First-principles data

Compound, Space group, Method, Remark, ω_max(Γ) [cm^-1]
Na10SrSn12, I-43m, r²SCAN, without LO-TO splitting, 168
Ca3InP3, Pnma, r²SCAN, without LO-TO splitting, 328
BaSnS2, P21/c, r²SCAN+rVV10, without LO-TO splitting, 291
Sr3CaIrO6, R-3c, PBEsol+U, without LO-TO splitting, 610
NiCoF4, Cmmm, r²SCAN+U, without LO-TO splitting, 526
Ag2BeSiS4, I-4, r²SCAN, without LO-TO splitting, 522
Ba4Hf3S10, I4/mmm, r²SCAN+rVV10, without LO-TO splitting, 411
ordered BaSe0.25S0.75, P2/m, r²SCAN+rVV10, without LO-TO splitting, 242